Compound & Symmetry & Case & Method & Result \\
\hline
C$_{16}$H$_{14}$CaN$_{2}$O$_{4}$ (110) surface & C2/c & terminated by half a plane of H, with H beneath, from the bulk band edges & r²SCAN+rVV10 & ionization energy 5.58 eV \\
Ag2BeSiTe4 & I-4 & (110) surface, ending in half a plane of AgBe over Te & r²SCAN+rVV10 & mean of the two principal surface stresses (tension positive) 0.1 N/m \\